Calculated properties

| compound | method | remark | density ρ of the insulating film [g/cm3] | ion-clamped dielectric constant of the insulator |
|---|---|---|---|---|
| amorphous Zr0.6Si0.4O2 on monolayer WS2 | r2SCAN | a learned potential made the glass; this method failed its lab check | 3.829 | 3.316 |
| a-Ga₀.₈Ba₀.₂O₁.₄ in contact with InAs | r2SCAN | a learned potential made the glass; this method failed its lab check | 4.841 | 3.174 |
| a-Si₀.₇Ba₀.₃O₁.₀₃N₀.₄₄ in contact with single-layer MoSe₂ | r2SCAN | a learned potential made the glass; this method failed its lab check | 3.534 | 2.895 |
| a-HfSiO₄ in contact with InAs | r2SCAN | a learned potential made the glass; this method failed its lab check | 5.170 | 2.932 |
| a-BeSiO₃ in contact with SiGe | r2SCAN | a learned potential made the glass; this method failed its lab check | 2.253 | 2.289 |
| a-Ho₀.₇Ti₀.₃O₁.₂N₀.₃ in contact with GaN | r2SCAN | a learned potential made the glass | 7.245 | 4.579 |
| a-Mg₀.₆Hf₀.₄O₁.₄ in contact with InGaAs₂ | r2SCAN | a learned potential made the glass; this method failed its lab check | 6.130 | 3.437 |
| a-Hf₀.₉Nb₀.₁O₂.₀₅ in contact with 4H-SiC | r2SCAN | a learned potential made the glass | 8.284 | 4.141 |
| a-Hf₀.₉Zr₀.₁O₂ in contact with single-layer WS₂ | r2SCAN | a learned potential made the glass; this method failed its lab check | 8.398 | 4.052 |
| a-Y₀.₈Ti₀.₂O₁.₆ in contact with 4H-SiC | r2SCAN | a learned potential made the glass | 4.732 | 3.959 |
| amorphous Zr0.9Dy0.1O1.95 on GaN | r2SCAN | a learned potential made the glass | 5.564 | 4.423 |
| a-La₀.₈Be₀.₂O₁.₀₂N₀.₂₅ in contact with single-layer WS₂ | r2SCAN | a learned potential made the glass; this method failed its lab check | 5.732 | 4.541 |
| amorphous Hf0.7Si0.3O2 on InGaAs2 | r2SCAN | a learned potential made the glass; this method failed its lab check | 6.655 | 3.374 |
| a-Hf₀.₆Sc₀.₄O₁.₈ in contact with InP | r2SCAN | a learned potential made the glass; this method failed its lab check | 7.008 | 4.088 |
| a-Zr₀.₈Al₀.₂O₁.₉ in contact with 4H-SiC | r2SCAN | a learned potential made the glass | 4.822 | 4.134 |
| a-Al₀.₅Zr₀.₅O₁.₅N₀.₁₇ in contact with 4H-SiC | r2SCAN | a learned potential made the glass | 4.317 | 3.955 |
| a-Hf₀.₆La₀.₄O₁.₈ in contact with Si | r2SCAN | a learned potential made the glass; this method failed its lab check | 7.774 | 4.109 |
| a-Dy₀.₆Al₀.₄O₁.₅ in contact with 4H-SiC | r2SCAN | a learned potential made the glass | 6.412 | 3.357 |
| a-Ga₀.₇Zr₀.₃O₁.₆₅ in contact with SiGe | r2SCAN | a learned potential made the glass; this method failed its lab check | 5.036 | 3.700 |
| a-In₀.₈Nb₀.₂O₁.₇ in contact with 4H-SiC | r2SCAN | a learned potential made the glass | 6.025 | 4.207 |
| a-ScTaO₄ in contact with GaN | r2SCAN | a learned potential made the glass | 5.611 | 3.879 |
| a-Ge₀.₆Si₀.₄O₂ in contact with GaN | r2SCAN | a learned potential made the glass | 3.045 | 2.345 |
| a-Si₀.₉La₀.₁O₁.₁₉N₀.₅₁ in contact with 4H-SiC | r2SCAN | a learned potential made the glass | 2.870 | 2.821 |
| amorphous Hf0.5La0.5O1.27N0.32 on InSb | r2SCAN | a learned potential made the glass; this method failed its lab check | 7.418 | 4.586 |
| a-Si₂Tb₂O₇ in contact with InP | r2SCAN | a learned potential made the glass; this method failed its lab check | 5.251 | 2.980 |
| a-Nd₀.₈Hf₀.₂O₁.₁₆N₀.₂₉ in contact with Ge | r2SCAN | a learned potential made the glass; this method failed its lab check | 6.888 | 4.564 |
| a-B₀.₆Sm₀.₄O₁.₅ in contact with single-layer WSe₂ | r2SCAN | a learned potential made the glass; this method failed its lab check | 4.442 | 2.885 |
| a-Ga₂O₃ in contact with single-layer MoTe₂ | r2SCAN | a learned potential made the glass; this method failed its lab check | 4.987 | 3.396 |
| amorphous Mg0.6Be0.4O1 on GaN | r2SCAN | a learned potential made the glass | 2.730 | 2.756 |
| a-HfO₁.₇₁N₀.₁₉ in contact with single-layer MoSe₂ | r2SCAN | a learned potential made the glass; this method failed its lab check | 9.211 | 4.431 |
| amorphous Er2Mg2O5 on GaN | r2SCAN | a learned potential made the glass | 6.490 | 3.419 |
| amorphous Ta0.7Si0.3O1.71N0.43 on 4H-SiC | r2SCAN | a learned potential made the glass | 6.094 | 3.950 |